Computed values

hexagonal SrHg3 (P63/mmc)
functional: r²SCAN
mean density of states in a window of roughly ±0.4 eV centred on EF: 0.476 states/eV per atom

tetragonal Mn3Fe4 (I4mm)
functional: PBEsol
remark: doubtful
bulk modulus B: 211 GPa

cubic BaSrCoVO6 (F-43m)
functional: WC
V/N: 11.3 Å3/atom

NpO2 (Fm-3m), (110) surface, 9.4 Å film
functional: PBEsol
net spin moment: 1.00 μB per atom